DFT results

Task: estimate the r²SCAN result for an O atom (bonded to 1 In, 1 Ga and 1 Zn; 3.52 Å from the defect) at interstitial H (charge +1; as a hydroxyl; nearest metals Zn at 2.5 Å, Zn at 2.5 Å, In at 2.8 Å, Zn at 3.4 Å and In at 3.5 Å) in low-density a-InGaZnO4 (ρ = 5.53 g/cm³) (remark: not checked against measurements; a learned potential made the glass; without the cell's charged background, about 0.2 eV higher per unit of positive charge; with the core hole its sign may differ).
Answer: initial-state O 1s binding-energy shift (relative to its element's mean in the defect-free film) -0.10 eV and initial-state O 1s binding-energy shift (relative to the same atom without the defect) 0.12 eV